* Be4Al6O12S in I-43m, cubic, V_{S}: the study of a defect (r²SCAN, against HSE06's band edges) defect's formation energy in mid-gap, under the growth that favours it 0.19 eV
* Cs2Sc4O7 in P21/c, (010) surface: r2SCAN surface energy 0.16 J/m2
* Na2Sb2HTe2O12F in Imm2, orthorhombic: r2SCAN energy above competing phases 24 meV/atom
* barium lead sulfide BaPbS2 in R-3m, rhombohedral: HSE06 with spin-orbit coupling where it matters, at 300 K density-of-states mass of the holes in HSE06 0.80 mₑ
* TiNi3-type ThPd3(0001) slab in P6_3/mmc, hexagonal: r2SCAN surface energy 1.28 J/m2
* dysprosium borate (DyBO3) in R-3c, rhombohedral: r2SCAN bulk modulus 154 GPa
* LiNi2Si2 in I4/mmm: PBEsol density 4.53 g/cm³, energy above competing phases 102 meV/atom, states at Fermi level 0.37 per eV per atom
* ordered Ga0.5Al1.5Te3 in P1, triclinic: r2SCAN volume 32.6 Å³/atom